Simulation summary

r²SCAN gives In$_{2}$Si$_{2}$O$_{7}$ (C2/m) (temperature: 500) a c-axis lattice thermal conductivity at 500 K from the Boltzmann transport equation with r2SCAN of 5.90 W/(m K).